Simulation summary

At the DFT (r2SCAN) level, Ge1 N8 Si5 (I-4) (remark: doubtful: it includes the strain energy of another functional's geometry) shows an energy of mixing from Si3N4 and Ge3N4 in the I-43d structure of 4.437 meV/atom.
At the DFT (r2SCAN) level, Ge2 N4 Si1 (I-42d) (remark: doubtful: it includes the strain energy of another functional's geometry) shows an energy of mixing from Si3N4 and Ge3N4 in the I-43d structure of -4.108 meV/atom.